First-principles data

[hybrid DFT (HSE06)] ReO3-type iron(III) fluoride [Pm-3m], +−+− spin arrangement (remark: doubtful): calculated VBM–CBM gap = 3.76 eV
[hybrid DFT (HSE06)] Ca2Co2N3 (calcium cobalt nitride) [C2/m], P = 20 GPa: calculated VBM–CBM gap = 0.00 eV
[DFT (r2SCAN)] intermetallic Pt4Cu3Al [I4/mmm], (001) biaxial strain, ε = -1%: calculated VBM–CBM gap = 0.00 eV
[DFT (LDA)] Sr3MnN3 (strontium manganese nitride) [P63/m], (0001) biaxial strain, ε = +1%: calculated VBM–CBM gap = 0.00 eV